Calculated properties

a 3-atom Mn cluster on bare Ge(100), with buckled dimers (p(2×2)), lowest form found, including any reaction with the surface by DFT-PBEsol (remark: the same calculation in r2SCAN+rVV10 missed its lab check; may include a change of the surface itself; an atom lies within the surface; it reacts with the surface, and a lower structure may well be missing) => per-atom atomisation energy of the adsorbed cluster into gas-phase atoms, leaving the clean slab 3.53 eV